Computed values

1. electron-induced dipolar dissociation of gaseous GeH$_{2}$(AsH$_{3}$) into H⁻ and GeH(AsH$_{3}$)⁺: CCSD(T)//ωB97X-D3(BJ) (remark: not checked against measurements) 0 K thermochemical limit for the reaction 8.97 eV
2. electron-induced dipolar dissociation of gaseous Ti(SH)$_{2}$ into Ti(SH)⁺ and SH⁻: r²SCAN-D4//ωB97X-D3(BJ) (remark: not checked against measurements) 0 K thermochemical limit for the reaction 8.32 eV
3. the gas-phase dissociative ionization e⁻ + disilazane → SiH3NH + SiH3⁺ + 2 e⁻: CCSD(T)//ωB97X-D3(BJ) (remark: not checked against measurements) 0 K thermochemical limit for the reaction 12.74 eV
4. gas-phase ion-pair formation e⁻ + GaH2(OMe) → GaH(OMe)⁺ + H⁻ + e⁻: CCSD(T)//ωB97X-D3(BJ) (remark: not checked against measurements) 0 K thermochemical limit for the reaction 9.74 eV
5. gas-phase dissociative electron attachment e⁻ + Ir(MeCp)(CO) → Ir(MeCp)⁻ + CO: ωB97M-V//ωB97X-D3(BJ) (remark: not checked against measurements; a ground state's spin is unsure) 0 K thermochemical limit for the reaction 1.75 eV
6. gas-phase dissociative electron attachment e⁻ + ZnMeI → ZnMe⁻ + I: B2GP-PLYP-D3(BJ)//ωB97X-D3(BJ) (remark: not checked against measurements) 0 K thermochemical limit for the reaction 2.69 eV
7. gas-phase EI fragmentation CFBr$_{2}$I + e⁻ → [CFBr$_{2}$]⁺ + I + 2e⁻: r²SCAN-D4//ωB97X-D3(BJ) 0 K thermochemical limit for the reaction 9.72 eV
8. gas-phase ion-pair formation e⁻ + GeH2(OMe) → GeH2⁻ + OCH3⁺ (rearranged) + e⁻: ωB97M-V//ωB97X-D3(BJ) (remark: not checked against measurements) 0 K thermochemical limit for the reaction 8.68 eV
9. gas-phase electron-impact dissociative ionization IrOI$_{2}$ + e⁻ → I⁺ + IrOI + 2e⁻: PBE0-D3(BJ)//ωB97X-D3(BJ) (remark: not checked against measurements; includes a large, rough spin-orbit shift; a ground state's spin is unsure) 0 K thermochemical limit for the reaction 12.81 eV
10. gas-phase dissociative electron attachment e⁻ + WCpH2 → WH2 + Cp⁻: PBE0-D3(BJ)//ωB97X-D3(BJ) (remark: not checked against measurements; a ground state's spin is unsure) 0 K thermochemical limit for the reaction 2.44 eV
11. gas-phase ion-pair formation e⁻ + SiMe(OMe) → Si(OMe)⁺ + CH3⁻ + e⁻: PBE0-D3(BJ)//ωB97X-D3(BJ) (remark: not checked against measurements) 0 K thermochemical limit for the reaction 9.49 eV
12. electron-induced dipolar dissociation of gaseous In(SH)$_{2}$ into In(SH)⁺ and SH⁻: ωB97M-V//ωB97X-D3(BJ) (remark: not checked against measurements) 0 K thermochemical limit for the reaction 7.66 eV